| Compound | Symmetry | System | Method | Remark | Result |
|---|---|---|---|---|---|
| (110) Pd3NiCu2 surface | P4/mmm, tetragonal | film thickness 4.1 Å | DFT-PBEsol | - | density of states within about 0.2 eV of the Fermi level 1.215 states/eV per atom; spin polarisation near the Fermi level -53.45 %; largest spin moment on one atom 0.945 μB |
| (11-20) V4N2PAs surface | P-6m2, hexagonal | film thickness 6.0 Å | hybrid DFT (HSE06) | - | density of states within about 0.2 eV of the Fermi level 0.407 states/eV per atom |
| (110) MgWRh2 surface | P4/mmm, tetragonal | film thickness 10.1 Å | DFT-PBEsol | - | density of states within about 0.2 eV of the Fermi level 0.623 states/eV per atom |
| W2RuIr4Cu | P3m1, trigonal | - | BLYP | - | density of states within about 0.2 eV of the Fermi level 0.761 states/eV per atom |
| (101) V6Ga2C surface | I4/mmm, tetragonal | film thickness 4.4 Å | DFT (LDA) | - | density of states within about 0.2 eV of the Fermi level 1.322 states/eV per atom |
| Fe2RhAu | - | (100)-oriented film, ~8 Å thick ({110} of the parent tetragonal lattice), outermost Au replaced by Ag | vdW-DF-C09 | - | density of states within about 0.2 eV of the Fermi level 0.975 states/eV per atom; spin polarisation near the Fermi level -52.20 %; largest spin moment on one atom 3.055 μB |
| (11-20) SrZnGa surface | P63/mmc, hexagonal | film thickness 4.5 Å | hybrid DFT (HSE06) | doubtful | density of states within about 0.2 eV of the Fermi level 0.758 states/eV per atom |
| CaPdZn2Ge | Imm2 | (100) surface, 6.2 Å film | DFT-PBEsol | doubtful: the cell's symmetry or starting geometry may have kept it from a lower structure | density of states within about 0.2 eV of the Fermi level 0.524 states/eV per atom |
| (010) Pd5Ag surface | Cmmm, orthorhombic | film thickness 11.7 Å | hybrid DFT (HSE06) | - | density of states within about 0.2 eV of the Fermi level 0.876 states/eV per atom |
| La2YSc | R3m, rhombohedral | - | DFT (r2SCAN) | - | density of states within about 0.2 eV of the Fermi level 1.441 states/eV per atom; mean Fermi velocity 2.252 10⁵ m/s |
| Cr3N2 | - | (0001)-oriented film, ~7 Å thick, outermost N replaced by O | TM | - | density of states within about 0.2 eV of the Fermi level 1.024 states/eV per atom |
| (10-10) Ti3Nb3Ge2Si surface | P-62m, hexagonal | film thickness 5.9 Å | MS-B86bl | - | density of states within about 0.2 eV of the Fermi level 1.097 states/eV per atom |
| (100) Fe4Pt2Pd3 surface | C2/m, monoclinic | film thickness 12.0 Å | DFT (r2SCAN) | - | density of states within about 0.2 eV of the Fermi level 0.748 states/eV per atom; largest spin moment on one atom 3.400 μB |
| (100) IrRh3 surface | I4/mmm, tetragonal | film thickness 3.8 Å | r²SCAN+SOC | - | density of states within about 0.2 eV of the Fermi level 1.815 states/eV per atom |
| cubic K2IrBr6 | - | - | DFT (r2SCAN) | - | density of states within about 0.2 eV of the Fermi level 0.883 states/eV per atom |
| (11-20) CoPt2Ni3 surface | P3m1, trigonal | film thickness 5.3 Å | DFT (r2SCAN) | - | density of states within about 0.2 eV of the Fermi level 0.810 states/eV per atom; spin polarisation near the Fermi level -55.10 %; largest spin moment on one atom 2.140 μB |
| (11-20) SrCaPtAl surface | R3m, rhombohedral | film thickness 6.5 Å | hybrid DFT (HSE06) | doubtful | density of states within about 0.2 eV of the Fermi level 0.673 states/eV per atom |
| (010) TiWNi2Si2 surface | P21/m, monoclinic | film thickness 3.6 Å | DFT (r2SCAN) | - | density of states within about 0.2 eV of the Fermi level 0.822 states/eV per atom |
| (101) Mg5In4Al surface | P4/mmm, tetragonal | film thickness 9.4 Å | MS-PBEl | doubtful | density of states within about 0.2 eV of the Fermi level 0.472 states/eV per atom |
| InSbTe3 | P2/m, monoclinic | nanosheet, 1L | DFT (LDA) | doubtful: the k-mesh, or the interpolation on it, may be too coarse | density of states within about 0.2 eV of the Fermi level 0.490 states/eV per atom |
| Ag3Br2Cl2 | P-1, triclinic | - | DFT (r2SCAN) | - | density of states within about 0.2 eV of the Fermi level 0.297 states/eV per atom |
| (100) PuOBr surface | P4/nmm, tetragonal | film thickness 10.1 Å | DFT-PBEsol | doubtful | density of states within about 0.2 eV of the Fermi level 1.880 states/eV per atom; spin polarisation near the Fermi level 100 % |
| La3AuAl3Si2 | P-62m | (10-10) surface, 12.5 Å film | HISS | - | density of states within about 0.2 eV of the Fermi level 0.304 states/eV per atom |
| RuRh2Co | R-3m | (11-20) surface, 6.6 Å film | DFT-PBEsol | - | density of states within about 0.2 eV of the Fermi level 1.448 states/eV per atom; spin polarisation near the Fermi level -10.56 %; largest spin moment on one atom 1.898 μB |